Simulation summary

AM05 predicts that ordered Cs₀.₅K₀.₅AsF₆ (P-1, #2) has a mean electron effective mass of 0.93 m_e.